Crystal, Space group, System, Theory, Remark, Strain normal to the (100) plane [%]
HfSnO4, Cmmm, under biaxial strain of -2.25% in the (100) plane, r2SCAN meta-GGA, -, 0.988
MnCo2Sn3, Cmmm, under biaxial strain of +2% in the (100) plane, r2SCAN meta-GGA, "doubtful: the cells may be in different spin or electronic states, so their differences needn't come from the stated change", -1.036